{"compound": "orthorhombic Ti3GeO8", "space_group": "C222", "system": "vacancy on the germanium sublattice (VGe)", "method": "HSE06", "remark": "further charges may be stable", "E(2+/+) - E_VBM [eV]": 0.65, "E_CBM - E(2+/+) [eV]": 3.32}
{"compound": "chalcopyrite BeGeAs2", "system": "interstitial hydrogen atom (H_{i})", "method": "HSE06", "E(+/-) - E_VBM [eV]": 0.90, "E_CBM - E(+/-) [eV]": 0.40}